Calculated properties

When NiCu2Si (I-4m2) is calculated with DFT-r2SCAN, the cell parameter a is 3.612 Å, the lattice parameter c is 6.825 Å, the crystal density is 7.975 g cm⁻³, the nearest-neighbor distance averaged over all atoms is 2.485 Å and the shortest interatomic distance is 2.485 Å.